(112̄0)-oriented rhombohedral AlInSb₂ surface in R3m, No. 160, slab thickness = 6.7 Å by DFT (PBEsol) -> surface energy 0.54 J/m2